crystal & case & theory & remark & ¹¹⁵In NQCC (C_Q) [MHz] \\
\hline
low-density amorphous InGaZnO$_{4}$ (5.53 g/cm³) & In atom (bonded to 6 O; 3.49 Å from the defect) at an O vacancy (charge 0; the missing O was bonded to 2 In and 1 Ga; nearest metals In at 1.5 Å, Ga at 1.7 Å, In at 2.5 Å, Zn at 3.2 Å and In at 3.5 Å) & LAK on r2SCAN geometries & such values missed their lab check, which had only other elements; a learned potential made the glass; the sign means little, as η is near 1 & -112 \\